DFT results

| crystal | system | method | remark | initial-state oxygen 1s core-electron binding energy minus its mean value in the film without defects [eV] | initial-state O 1s core-level shift (CLS) from the same atom's binding energy in the pristine structure [eV] |
|---|---|---|---|---|---|
| amorphous InGaZnO4 | O atom (bonded to 1 In, 2 Ga and 1 Zn; 2.63 Å from the defect) at interstitial H (charge -1; as H on metal; nearest metals Zn at 1.8 Å, In at 2.0 Å, Ga at 2.8 Å, Ga at 3.1 Å and In at 3.2 Å) | r²SCAN | not checked against measurements; a learned potential made the glass; usually not the lowest form at this charge; without the cell's charged background, about 0.2 eV higher per unit of positive charge; with the core hole its sign may differ | 0.28 | -0.08 |